{"formula": "C2CoY", "sg": "Cc", "xc": "DFT-r2SCAN", "cell volume per atom [Å³ per atom]": 12.0}
{"formula": "NaIn2", "sg": "F-43m", "xc": "DFT-r2SCAN", "heat of formation [eV atom⁻¹]": -0.15}